Computed values

mBJ gives cubic ordered Ga0.5Al0.5As (F-43m, cubic) a computed energy band gap of 1.53 eV. PBE+U predicts that tetragonal Fe2PbF8 (I422, tetragonal) has a volume per atom of 15.1 Å³ per atom.